We ran r2SCAN on a neutral N vacancy in Ba2TaN3 in C2/c (N-rich) and found that its defect formation enthalpy ΔHf is 3.74 eV.